Compound; Symmetry; Case; Theory; Remark; Result
Sc₆Ga₂N; #225; point defect Hg_Ga, 1 in every 8 substituted; DFT-r2SCAN; -; average DOS within approximately ±0.4 eV of the Fermi level 0.836 states/eV per atom
Hf₂CoCu₃Al₂; #156; -; rev-vdW-DF2; -; average DOS within approximately ±0.4 eV of the Fermi level 0.528 states/eV per atom
TaMo₃Se₈; #6; point defect As_Se (site 7 of 8), As doping level: 6.25%; rVV10; doubtful: the average over energy may be far from the value at the Fermi level itself, and can even change the other way; average DOS within approximately ±0.4 eV of the Fermi level 0.405 states/eV per atom
Hf₂Zr₂MoC₅; #160; -; DFT (LDA); -; average DOS within approximately ±0.4 eV of the Fermi level 0.250 states/eV per atom
CaAu₆Zn₆; #191; neutral point defect Nᵢ, 39-site supercell; DFT-HSE06; -; average DOS within approximately ±0.4 eV of the Fermi level 0.268 states/eV per atom
Ge₉C; #8; neutral point defect v_Ge (site 4 of 5), 30-site supercell; GFN1-xTB (tight binding); -; average DOS within approximately ±0.4 eV of the Fermi level 0.303 states/eV per atom
InB3P4; P-4m2; Se substituting for P (next to 4 B), 25% Se; DFT-PBEsol; -; average DOS within approximately ±0.4 eV of the Fermi level 0.305 states/eV per atom
Au₄InSn₂; #55; -; HSEsol; doubtful; average DOS within approximately ±0.4 eV of the Fermi level 0.274 states/eV per atom
RbCuTe₃; #15; point defect Cd_Cu, 1 in every 6 substituted; DFT-PBEsol; -; average DOS within approximately ±0.4 eV of the Fermi level 0.375 states/eV per atom
Ti5P3; P63/mcm; -; DFT (LDA); -; average DOS within approximately ±0.4 eV of the Fermi level 0.882 states/eV per atom
Pd₃Au₄AgSn₈; #164; point defect Sb_Sn (site 4 of 4), 1 in every 24 substituted; DFT-r2SCAN; -; average DOS within approximately ±0.4 eV of the Fermi level 0.340 states/eV per atom
fluorite-type PtSn₂; -; point defect Ta_Pt, 1 in every 8 substituted; HISS; -; average DOS within approximately ±0.4 eV of the Fermi level 0.323 states/eV per atom
Hf₈Al₄CN₃; #164; -; MVS; -; average DOS within approximately ±0.4 eV of the Fermi level 0.300 states/eV per atom
BaCa2Mg2Sn2; R-3m; Pb substituting for Mg, 1 in 8; optB88-vdW; -; average DOS within approximately ±0.4 eV of the Fermi level 0.301 states/eV per atom
SrIrRh₂Ga₄; #166; -; r2SCAN+SOC; -; average DOS within approximately ±0.4 eV of the Fermi level 0.377 states/eV per atom
L12 VPd₃; -; point defect Bi_Pd, 1 in every 24 substituted; HISS; -; "average DOS within approximately ±0.4 eV of the Fermi level 0.192 states/eV per atom; electron spin polarization in an energy window around EF 18.76 %; total magnetization of the cell 16.25 μB; maximum spin magnetic moment on a single atom 2.013 μB"